DFT results

| Crystal | Method | Remark | Result |
|---|---|---|---|
| one Na atom on free-standing monolayer 1T-PtS2 with one S vacancy in the upper face | rev-vdW-DF2 on r2SCAN+rVV10 geometries | not checked against measurements | activation energy for passing through the sheet from above, starting from the landing site 3.23 eV; bottom-to-top penetration barrier (Eb) from the as-landed adsorbed state 3.10 eV |
| single Rh atom on free-standing monolayer 1H-MoSe2 with a single Mo vacancy | rev-vdW-DF2 on r2SCAN+rVV10 geometries | not checked against measurements; a trap on the path costs more to leave; leaving the opening costs more | energy barrier for passing through the monolayer from the landing site 0.27 eV |
| one Sc atom adsorbed on free-standing monolayer h-BN with a six-atom (one-ring) hole whose 6 rim atoms are each capped by one H | HSE06+rVV10 on r2SCAN+rVV10 geometries | not checked against measurements | energy barrier for passing through the monolayer from the landing site 0.69 eV |
| one Mo atom on free-standing pristine monolayer InSe | rev-vdW-DF2 on r2SCAN+rVV10 geometries | not checked against measurements; the top is a crossing of two electronic states; a trap on the path costs more to leave; the highest hop lies on one face, not in the crossing; assumes that the spin changes freely | energy barrier for passing through the monolayer from the landing site 0.09 eV |
| one Sb atom on free-standing monolayer 1H-MoS2 with a vacancy of one Mo and three of its S neighbours (cut from the upper face) | rev-vdW-DF2 on r2SCAN+rVV10 geometries | not checked against measurements; leaving the opening costs more | activation energy for passing through the sheet from above, starting from the landing site 1.14 eV; bottom-to-top penetration barrier (Eb) from the as-landed adsorbed state 1.03 eV |
| one bismuth atom on an unsupported 1H-MoS2 monolayer with two neighbouring sulfur vacancies on the upper side | RPBE on r2SCAN+rVV10 geometries | not checked against measurements | activation energy for passing through the sheet from above, starting from the landing site 6.58 eV; bottom-to-top penetration barrier (Eb) from the as-landed adsorbed state 4.56 eV |
| lone Mo atom on a substrate-free pristine 1H-MoS2 single layer | r2SCAN+rVV10 | not checked against measurements; the saddle is unconfirmed; a trap on the path costs more to leave; assumes that the spin changes freely | energy barrier for passing through the monolayer from the landing site 2.09 eV |
| isolated Y atom on substrate-free 1T-SnS2 single layer with a cross-layer S vacancy pair on nearest-neighbour top and bottom sites | r2SCAN+rVV10 | not checked against measurements; a trap on the path costs more to leave | energy barrier for passing through the monolayer from the landing site 1.34 eV |
| lone Co atom on a substrate-free pristine 1H-TaS2 single layer | rev-vdW-DF2 | not checked against measurements; assumes that the spin changes freely | energy barrier for passing through the monolayer from the landing site 2.15 eV |
| one Sn atom on free-standing monolayer h-BN with a 21.8° tilt boundary of pentagons and heptagons, with B-B bonds | RPBE on r2SCAN+rVV10 geometries | not checked against measurements | activation energy for passing through the sheet from above, starting from the landing site 5.40 eV; bottom-to-top penetration barrier (Eb) from the as-landed adsorbed state 5.12 eV |
| one W atom on free-standing monolayer 1T-PtSe2 with one Pt vacancy | r2SCAN+rVV10 | not checked against measurements; the atom pulls one of the sheet's from its place; the atom falls into the opening, which then holds it; a hop in from further out wasn't calculated | activation energy for passing through the sheet from above, starting from the landing site 0.00 eV |
| isolated Co atom on substrate-free 1T-HfSe2 single layer with a cross-layer Se vacancy pair on nearest-neighbour top and bottom sites | rev-vdW-DF2 on r2SCAN+rVV10 geometries | not checked against measurements; the empty opening is metastable; leaving the opening costs more | energy barrier for passing through the monolayer from the landing site 1.29 eV |
| Cs/1H-WS2 free-standing monolayer with a four-S vacancy cluster made of two adjacent empty columns (one Cs atom) | rev-vdW-DF2 on r2SCAN+rVV10 geometries | not checked against measurements | energy barrier for passing through the monolayer from the landing site 7.14 eV |
| single N atom on freestanding graphene with one C monovacancy | r2SCAN+rVV10 | r2SCAN+rVV10 missed the one such barrier measured; the atom falls into the opening, which then holds it; a hop in from further out wasn't calculated; leaving the opening costs more | energy barrier for passing through the sheet from the landing site 0.00 eV |
| Ru/1H-TaS2 monolayer with one upper-face S monovacancy (one Ru atom, no substrate) | RPBE on rev-vdW-DF2 geometries | not checked against measurements; a trap on the path costs more to leave; from below, a trap on the path costs more to leave | activation energy for passing through the sheet from above, starting from the landing site 1.94 eV; bottom-to-top penetration barrier (Eb) from the as-landed adsorbed state 1.48 eV |
| lone Ru atom on a substrate-free pristine 1H-MoSe2 single layer | r2SCAN+rVV10 | not checked against measurements | energy barrier for passing through the monolayer from the landing site 1.24 eV |
| single aluminum adatom on suspended monolayer ZrS2 (1T polytype) without defects | HSE06+rVV10 on r2SCAN+rVV10 geometries | not checked against measurements; may not be converged | energy barrier for passing through the monolayer from the landing site 2.69 eV |
| one Hf atom on free-standing monolayer 1T-SnS2 with one S vacancy in the upper face | r2SCAN+rVV10 | not checked against measurements; may not be converged; a trap on the path costs more to leave; from below, a trap on the path costs more to leave; the highest hop lies on one face, not in the crossing | activation energy for passing through the sheet from above, starting from the landing site 0.68 eV; bottom-to-top penetration barrier (Eb) from the as-landed adsorbed state 1.58 eV |
| one nickel atom on an unsupported 1H-MoSe2 monolayer with a pair of selenium vacancies stacked directly above one another in the two faces | RPBE on r2SCAN+rVV10 geometries | not checked against measurements; the top is a crossing of two electronic states | energy barrier for passing through the monolayer from the landing site 1.63 eV |
| isolated Cr atom on substrate-free 1T-ZrS2 single layer with a cross-layer S vacancy pair on nearest-neighbour top and bottom sites | r2SCAN+rVV10 | not checked against measurements; the empty opening is metastable | energy barrier for passing through the monolayer from the landing site 1.48 eV |
| one Ir atom on free-standing monolayer 1H-TaS2 with one S vacancy in the upper face | RPBE on rev-vdW-DF2 geometries | not checked against measurements; from below, a trap on the path costs more to leave | activation energy for passing through the sheet from above, starting from the landing site 2.42 eV; bottom-to-top penetration barrier (Eb) from the as-landed adsorbed state 1.00 eV |
| one Al adatom on freestanding intact graphene with the in-plane lattice expanded by 4% biaxially | r2SCAN+rVV10 | not checked against measurements | energy barrier for passing through the monolayer from the landing site 7.15 eV |
| one K atom on a free-standing GaSe monolayer missing one Se atom from its upper face | r2SCAN+rVV10 | not checked against measurements; may not be converged | activation energy for passing through the sheet from above, starting from the landing site 3.72 eV; bottom-to-top penetration barrier (Eb) from the as-landed adsorbed state 3.72 eV |
| single tantalum adatom on suspended monolayer PtS2 (1T polytype) without defects | HSE06+rVV10 on r2SCAN+rVV10 geometries | not checked against measurements | energy barrier for passing through the monolayer from the landing site 3.13 eV |
| one sodium atom on free-standing monolayer 1H-TaS2 with oxygen in place of one sulfur of the upper face | RPBE on rev-vdW-DF2 geometries | not checked against measurements | activation energy for passing through the sheet from above, starting from the landing site 4.67 eV; bottom-to-top penetration barrier (Eb) from the as-landed adsorbed state 4.56 eV |
| Al/1H-WSe2 free-standing monolayer with a four-Se vacancy cluster made of two adjacent empty columns (one Al atom) | r2SCAN+rVV10 | not checked against measurements; leaving the opening costs more | energy barrier for passing through the monolayer from the landing site 0.55 eV; cross-layer diffusion barrier from the global-minimum site 0.66 eV |
| single W atom adsorbed on a free-standing 1H-MoS2 monolayer containing one substitutional Nb at one Mo site | r2SCAN+rVV10 | not checked against measurements; the path crosses beside the opening; a trap on the path costs more to leave; assumes that the spin changes freely | energy barrier for passing through the monolayer from the landing site 1.63 eV |
| single Ir atom on free-standing graphene with a six-atom vacancy (one ring removed) whose 6 edge atoms are each terminated by one H | rev-vdW-DF2 on r2SCAN+rVV10 geometries | not checked against measurements; a trap on the path costs more to leave; leaving the opening costs more | energy barrier for passing through the monolayer from the landing site 0.38 eV |
| one Pt atom on defect-free freestanding single-layer GaS | HSE06+rVV10 on r2SCAN+rVV10 geometries | not checked against measurements; a trap on the path costs more to leave | energy barrier for passing through the monolayer from the landing site 0.99 eV |
| one V atom on free-standing monolayer 1H-WSe2 with one Se vacancy in the upper face | RPBE on r2SCAN+rVV10 geometries | not checked against measurements; from below, a trap on the path costs more to leave | activation energy for passing through the sheet from above, starting from the landing site 2.89 eV; bottom-to-top penetration barrier (Eb) from the as-landed adsorbed state 0.67 eV |
| one lead atom on an unsupported 1H-WS2 monolayer with a pair of sulfur vacancies stacked directly above one another in the two faces | r2SCAN+rVV10 | not checked against measurements | energy barrier for passing through the monolayer from the landing site 5.41 eV |
| one Li atom on free-standing 1L 1H-MoS2 with a 21.8°-misoriented 5-7 tilt boundary with S-S bonds | HSE06+rVV10 on r2SCAN+rVV10 geometries | not checked against measurements | energy barrier for passing through the monolayer from the landing site 1.18 eV |